According to r²SCAN, NbCoGe (Pnma) has an averaged Nb self-IFC of 194 N/m, an averaged Co self-IFC of 177 N/m and an averaged Ge self-IFC of 244 N/m.
According to r²SCAN, Ir5Sn7 (I4mm) has an averaged Ir self-IFC of 172 N/m and an averaged Sn self-IFC of 160 N/m.
According to r²SCAN+rVV10, magnesium hexafluoroantimonate (C2) has an averaged Mg self-IFC of 169 N/m, an averaged Sb self-IFC of 802 N/m and an averaged F self-IFC of 171 N/m.
According to r²SCAN, Ca2YBiO6 (R3) has an averaged Ca self-IFC of 131 N/m, an averaged Y self-IFC of 240 N/m, an averaged Bi self-IFC of 467 N/m and an averaged O self-IFC of 158 N/m.
At the r²SCAN level, Ag2CdGeS4 (I-42m) shows an averaged Ag self-IFC of 46 N/m, an averaged Cd self-IFC of 84 N/m, an averaged Ge self-IFC of 237 N/m and an averaged S self-IFC of 135 N/m.
At the r²SCAN+rVV10 level, Sr2Ca2Sb2O (I4/mmm) shows an averaged Sr self-IFC of 65 N/m, an averaged Ca self-IFC of 96 N/m, an averaged Sb self-IFC of 83 N/m and an averaged O self-IFC of 87 N/m.
According to r²SCAN+rVV10, Ga2SeS2 (I41md) has an averaged Ga self-IFC of 182 N/m, an averaged Se self-IFC of 120 N/m and an averaged S self-IFC of 162 N/m.
According to r²SCAN, NiAuF (Pmn21) has an averaged Ni self-IFC of 148 N/m, an averaged Au self-IFC of 115 N/m and an averaged F self-IFC of 105 N/m.
At the r²SCAN+rVV10 level, AgAl5Te8 (P-42m) shows an averaged Ag self-IFC of 56 N/m, an averaged Al self-IFC of 131 N/m and an averaged Te self-IFC of 111 N/m.
At the r²SCAN+U level, SrCr2SnO6 (R3) shows an averaged Sr self-IFC of 162 N/m, an averaged Cr self-IFC of 335 N/m, an averaged Sn self-IFC of 369 N/m and an averaged O self-IFC of 210 N/m.
At the r²SCAN+rVV10 level, praseodymium oxybromide (P4/nmm) shows an averaged Pr self-IFC of 197 N/m, an averaged O self-IFC of 164 N/m and an averaged Br self-IFC of 61 N/m.
At the r²SCAN level, pyrochlore Pt2In2O7 shows an averaged Pt self-IFC of 730 N/m, an averaged In self-IFC of 193 N/m and an averaged O self-IFC of 266 N/m.
According to r²SCAN, YSiF7 (P21) has an averaged Y self-IFC of 259 N/m, an averaged Si self-IFC of 621 N/m and an averaged F self-IFC of 178 N/m.
According to r²SCAN+rVV10, Ba3In2As4 (C2/c) has an averaged Ba self-IFC of 57 N/m, an averaged In self-IFC of 113 N/m and an averaged As self-IFC of 95 N/m.
According to r²SCAN+rVV10, alpha-iodic acid has an averaged H self-IFC of 218 N/m, an averaged I self-IFC of 565 N/m and an averaged O self-IFC of 261 N/m.
At the r²SCAN+rVV10 level, BiCdSe2Br (Pnma) shows an averaged Bi self-IFC of 96 N/m, an averaged Cd self-IFC of 66 N/m, an averaged Se self-IFC of 98 N/m and an averaged Br self-IFC of 47 N/m.